An O atom (neighbours Ga at 1.80 Å (which has 4 O), Ga at 1.81 Å (4 O), Ga at 2.00 Å (4 O); 2.34 Å from the defect) at interstitial H (charge -1; as H on metal; nearest metals Ga at 1.6 Å, Zn at 1.8 Å, Ga at 2.8 Å, Ga at 2.9 Å and Ga at 3.0 Å) in amorphous 1:4:1 indium-gallium-zinc oxide was studied in r²SCAN ΔSCF (remark: not checked against measurements; a learned potential made the glass; usually not the lowest form at this charge; without the cell's charged background, about 0.2 eV higher per unit of positive charge), where its O 1s core-level binding energy shift relative to the O average in the defect-free film equals -0.14 eV.
Within RPBE ΔSCF on r²SCAN+rVV10 geometries, an O atom (bonded to C and Si, and to Cu of the surface) of intact adsorbed Si(OEt)4 on adsorbate-free Cu(111) (coverage 0.67 per nm²) (remark: not checked against measurements) is found to have a core-level O 1s binding-energy shift (relative to O bonded to C and Si in gaseous Si(OEt)4, after adding the adsorbate-free surface's work function) of -0.19 eV.
Within r²SCAN ΔSCF, Ca on Y's site next to a vacancy of O in cubic Y2O3 (Ia-3) (charge -1, on the Y site with 6 O at 2.28 Å, atom: O with 3 Y at 2.21 to 2.30 Å and 1 Ca at 2.37 Å, 2.4 Å from the defect) (remark: such values missed their lab check) is found to have a change in oxygen 1s binding energy from its perfect-crystal value of -0.61 eV, an initial-state O 1s binding-energy shift with respect to the pristine crystal of -0.56 eV and a final-state contribution to the O 1s core-level shift relative to the perfect crystal of -0.05 eV.
The (C_{O}–Ta_{Hf}) defect complex in monoclinic HfO2 (charge +3, on the O site with 3 Hf at 2.04 to 2.14 Å, atom: O with 1 C at 1.52 Å, 1 Ta at 2.11 Å and 2 Hf at 2.33 to 2.51 Å, 1.5 Å from the defect) was studied in r²SCAN ΔSCF (remark: such values missed their lab check), where its O 1s XPS chemical shift vs. the equivalent site in the defect-free crystal equals 2.27 eV, its ΔEB(O 1s) relative to the perfect-crystal O site average equals 2.03 eV, its O 1s BE shift due to initial-state effects, relative to the same lattice site in the pristine bulk equals 2.44 eV and its ΔEB(O 1s) due to final-state effects (vs. the same site in the pristine host) equals -0.17 eV.
Within r²SCAN ΔSCF on r²SCAN+rVV10 geometries, an O atom (in C5HF6O2; bonded to C, and to Sn of the surface; one of 2 alike) of reacted hexafluoroacetylacetone (enol) (split into C5HF6O2 (on Sn) and H (on O)) on bare r-SnO2(110) (rutile phase) (coverage 0.78 per nm²) (remark: not checked against measurements; other products may be lower) is found to have a shift in O 1s binding energy from O bonded to C in gaseous Hhfac of -0.67 eV, an initial-state part of the O 1s shift (relative to O bonded to C in gaseous Hhfac) of 0.74 eV and a final-state (screening) contribution to the O 1s core-level binding-energy shift relative to O bonded to C in gaseous Hhfac of -1.41 eV.
An O atom (neighbours Zn at 1.96 Å (which has 5 O), In at 2.07 Å (5 O), In at 2.25 Å (6 O), In at 2.30 Å (6 O)) in amorphous In-Zn-O with In:Zn = 2:1 (defect-free, quenched sample 5) was studied in HSE06 ΔSCF on r²SCAN geometries (remark: not checked against measurements; a learned potential made the glass), where its O 1s core-level binding energy shift relative to the O average in the defect-free film equals -0.09 eV.
An O atom (in a molecule with no bond to the surface; bonded to C and Si; one of 3 alike) of intact adsorbed Si(nPr)(OMe)3 on α-cristobalite SiO2 (101) with a trimethylsiloxy grafting density of 2.4 nm⁻² and a surface OH density of 2.4 nm⁻² (coverage 0.61 per nm²) was studied in HSE06 ΔSCF on r²SCAN+rVV10 geometries (remark: not checked against measurements; one of several forms of this termination), where its core-level O 1s binding-energy shift (relative to O bonded to C and Si in gaseous Si(nPr)(OMe)3) equals -0.42 eV.
Within r²SCAN ΔSCF on r²SCAN+rVV10 geometries, an O atom (bonded to H and C; donating an H bond to S) of intact adsorbed acetic acid on bare zinc-blende ZnS(110) (coverage 0.82 per nm²) (remark: not checked against measurements) is found to have a binding-energy shift ΔEb of the O 1s photoemission peak, taking O attached to both H and C in gas-phase AcOH as zero of -0.72 eV, an O 1s initial-state CLS relative to the O bonded to H and C in the free AcOH molecule of 1.08 eV and an O 1s final-state shift referenced to the O bonded to C and H in AcOH(g) of -1.80 eV.
An O atom (bonded to 3 Al at 1.83 to 2.13 Å and 1 In at 2.36 Å; 2.3 Å from the defect's centre; 2.0 Å into the amorphous Al2O3 from the interface) at an O vacancy (charge 0; 1.2 Å into the amorphous Al2O3 from the interface) in a stack of a-Al2O3/a-In3GaZn2O8 stack was studied in PBEsol ΔSCF on HSE06 geometries (remark: atoms' shifts narrowly missed their lab check; one small model of the interface), where its EB(O 1s, with defect) − EB(O 1s, same atom without defect) equals 0.50 eV, its initial-state O 1s binding energy shift relative to the same atom in the defect-free structure equals 0.80 eV and its screening part of the defect-induced O 1s core-level shift (same atom, with vs. without the defect) equals -0.30 eV.
Within r²SCAN ΔSCF on HSE06 geometries, an O atom (bonded to 2 Si at 1.61 to 1.64 Å with an angle of 134°; 3.1 Å from the defect's centre; 0.3 Å into the amorphous SiO2 from the interface) at a Si dangling bond (backed by three O) with added OH (charge 0; 2.6 Å into the amorphous SiO2 from the interface) in a stack of SiO2 on Si(001) (remark: atoms' shifts narrowly missed their lab check; one small model of the interface) is found to have an EB(O 1s, with defect) − EB(O 1s, same atom without defect) of 0.16 eV.
An O atom (bonded to C and Si) of intact adsorbed Si(OEt)4 on clean monoclinic ZrO2(-111) surface (coverage 0.75 per nm²) was studied in HSE06 ΔSCF on r²SCAN+rVV10 geometries (remark: not checked against measurements), where its O 1s core-level shift (CLS) referenced to O bonded to C and Si in gas-phase tetraethoxysilane equals -0.39 eV.
Within PBEsol ΔSCF on HSE06 geometries, an O atom (bonded to 1 Ga at 1.85 Å, 1 Zn at 1.92 Å and 1 In at 2.12 Å; 2.8 Å from the defect's centre; 4.1 Å into the amorphous InGaZnO4 from the interface) at an O vacancy (charge +2; 2.2 Å into the amorphous InGaZnO4 from the interface) in a stack of a-SiO2/a-InGaZnO4 stack (remark: atoms' shifts narrowly missed their lab check; one small model of the interface; includes a wider rearrangement of the stack; an unsure alignment; the defect has rebonded away from its first site) is found to have a core-level shift (CLS) of O 1s from its mean binding energy inside the pristine (defect-free) amorphous InGaZnO4 of 0.12 eV, an initial-state (IS) core-level shift ΔEIS of O 1s, with the mean binding energy inside the defect-free amorphous InGaZnO4 taken as zero of 0.05 eV and a final-state relaxation component of the oxygen 1s photoemission shift from the average line inside the amorphous InGaZnO4 before the defect is introduced of 0.07 eV.